Computed values

Q: What does DFT-PBEsol give for Pt₅GaP (space group P4/mmm) (uniaxial [110] strain of -1.5%)?
A: The density of states within about 0.2 eV of the Fermi level is 0.172 states/eV per atom, the energy relative to the unstrained cell is 3.716 meV/atom and the uniaxial stress, positive in tension is -5.384 GPa.

Task: estimate the r2SCAN+SOC result for NbIrCo (space group P6₃/mmc) (at 8 GPa).
Answer: density of states within about 0.2 eV of the Fermi level 0.711 states/eV per atom

Task: estimate the DFT (LDA) result for Hf₂ZrWN₄ (space group P3m1).
Answer: density of states within about 0.2 eV of the Fermi level 0.395 states/eV per atom

Q: What does r2SCAN+rVV10 give for TaRu3 (space group P63/mmc)?
A: The density of states within about 0.2 eV of the Fermi level is 1.175 states/eV per atom.

Task: estimate the LAK result for PtSn₂ (space group Pnnm).
Answer: density of states within about 0.2 eV of the Fermi level 0.467 states/eV per atom

Task: estimate the DFT-PBEsol result for BaScIn2 (space group P4/mmm) (on the lattice of BaYIn2).
Answer: density of states within about 0.2 eV of the Fermi level 0.804 states/eV per atom and mean Fermi velocity 3.770 10⁵ m/s

Task: estimate the rVV10 result for Al₂InGa (space group P4/mmm) (remark: doubtful).
Answer: density of states within about 0.2 eV of the Fermi level 0.448 states/eV per atom and mean Fermi velocity 10.87 10⁵ m/s

Task: estimate the DFT-HSE06 result for Ca₂RhAgGa (space group Imm2) (constrained to the Ca₂RhCuGa lattice).
Answer: density of states within about 0.2 eV of the Fermi level 0.344 states/eV per atom

Task: estimate the DFT-r2SCAN result for YCoAl₂ (space group Cmcm).
Answer: density of states within about 0.2 eV of the Fermi level 0.719 states/eV per atom

Q: What does DFT-HSE06 give for La₃Hg₂ (space group I4/mmm)?
A: The density of states within about 0.2 eV of the Fermi level is 1.078 states/eV per atom.

Task: estimate the DFT-PBEsol result for Ti7Al (space group P4/mmm) (remark: doubtful: the average over energy may be far from the value at the Fermi level itself, and can even change the other way).
Answer: density of states within about 0.2 eV of the Fermi level 1.307 states/eV per atom

Q: What does rSCAN give for PdNi₂Al (space group P4/mmm) (uniaxial [001] strain of -0.5%)?
A: The density of states within about 0.2 eV of the Fermi level is 0.644 states/eV per atom, the mean Fermi velocity is 3.185 10⁵ m/s, the spin polarisation near the Fermi level is -65.80 % and the largest spin moment on one atom is 0.411 μB.